First-principles data

O16 Sr8 V3 Y1 in I4/m, #87 was studied in r2SCAN+U, where its magnetic moment per atom equals 0.00 μB per atom.
Within r2SCAN+U, Fe3O4 (ferrosoferric oxide) in Cc, #9 is found to have a magnetic moment per atom of 0.00 μB per atom. Experiment gives Fe3O4 (spinel, Fd-3m) a saturation moment per atom of 0.6 μB.
Within r2SCAN meta-GGA, Bi1 Cr1 Nd3 Tb3 Te1 in P-6, #174 (remark: 4f moments left out) is found to have a magnetic moment per atom of 0.12 μB per atom.
Within r2SCAN meta-GGA, Ge5 Tb2 Zn3 in Pm, #6 (remark: 4f moments left out) is found to have a magnetic moment per atom of 0.00 μB per atom.
VCr2CoAs3 in C2/m was studied in r2SCAN+rVV10, where its magnetic moment per atom equals 0.57 μB per atom.
Within r2SCAN+rVV10, Al1 Nb2 Sc1 Te6 in P-3m1, #164 is found to have a magnetic moment per atom of 0.00 μB per atom.
Au2 Ir1 Se6 W1 in P21/m, #11 was studied in r2SCAN+rVV10, where its magnetic moment per atom equals 0.00 μB per atom.
Within r2SCAN meta-GGA, In5 Si2 in Cmcm, #63 is found to have a magnetic moment per atom of 0.00 μB per atom.